Computed values

* amorphous SiO2 with 4.1 OH per 100 Å² of surface, HfCl4 adsorbed on a full inhibitor layer of bis(dimethylamino)dimethylsilane (bound by SiMe2(NMe2)2 + H* → SiC4H12N* + C2H7N; 2.1 per nm²), at a gas pressure of 10 Pa, in a 1.45 nm² simulation cell: transition-state theory on ωB97M-V//r2SCAN+rVV10 (remark: not checked against measurements; one patch of a glass that a learned potential made; the slab has a lower form; with estimated vibrations) log10 of the equilibrium fractional coverage by the intact molecule at 250 °C, ignoring reactions -0.9